Q: What does PET-MAD-S 1.6 (machine-learned potential) give for a Se-for-B substitution in B27-titanium monoboride (1 of 16 replaced)?
A: The ΔE$_{sub}$ is 1.14 eV.

Q: What does DFT-r2SCAN give for a Ge-for-Ga substitution in tetragonal Ga$_{2}$Co$_{5}$Fe [I4/mmm] (1 of 8 replaced)?
A: The a-axis lattice constant is 4.045 Å, the c lattice constant is 11.31 Å, the average distance from the dopant site to its 8 nearest neighbors is 2.486 Å and the relative variation of the volume per atom is -0.163 %.

Task: estimate the HSE12 result for the (001) surface plane of orthorhombic Al$_{2}$MnGe [Cmcm] (t$_{film}$ = 7.9 Å).
Answer: calculated bandgap energy 0.00 eV

Q: What does HISS give for Pb substituting for Ti (site 3 of 3) in Hf2Ti5N7 [R-3m] (20% Pb)?
A: The density of states within about 0.4 eV of the Fermi energy is 0.180 states/eV per atom.

Q: What does DFT-PBEsol give for orthorhombic HgTl$_{2}$Se$_{2}$ [Pbam]?
A: The incompressibility is 19 GPa.

Task: estimate the DFT-PBEsol result for triclinic Ga$_{2}$MgS$_{2}$Te$_{2}$ [P1].
Answer: atomic volume 26.6 Å³ per atom

Q: What does SCAN+rVV10 give for Sn2Ge5Se5Te2 [Imm2] (remark: doubtful: it includes the strain energy of another functional's geometry)?
A: The formation energy is -0.17 eV/atom.

Q: What does DFT-HSE06 give for PtNiCu3 [Imm2]?
A: The density of states within about 0.2 eV of the Fermi energy is 0.360 states/eV per atom.

Q: What does DFT-r2SCAN give for the (001) surface plane of orthorhombic thallium manganese chloride (TlMnCl$_{3}$) [Pnma] (t$_{film}$ = 21.7 Å)?
A: The calculated bandgap energy is 2.64 eV.

Q: What does AM05 give for a neutral Zr vacancy in ZrTi3C2S2 [P3m1] (32-atom cell, from the pure elements) (remark: doubtful: it includes the strain energy of another functional's geometry)?
A: The defect formation energy is 5.07 eV.

Q: What does BEEF-vdW give for the (100) surface plane of orthorhombic GaIr$_{2}$YCa [Imm2] (t$_{film}$ = 10.1 Å) (remark: doubtful: it includes the strain energy of another functional's geometry)?
A: The specific surface energy is 1.24 J/m^2.

Task: estimate the DFT-r2SCAN result for the (110) surface of HgGeSb2 [I-42d] (6.7 Å film).
Answer: work function φ 4.83 eV